crystal; space group; system; method; result
AgCuAl6; Fm-3m, No. 225; -; HSE03; B0 89 GPa
PdPt5Ag2; Immm; -0.8% uniaxial strain along [001]; PBEsol; "N(E) within ~0.2 eV of EF 0.962 states/eV per atom; strain-induced change in total energy 0.460 meV atom⁻¹; longitudinal stress in uniaxial tension (+) or compression (−) -1.170 GPa"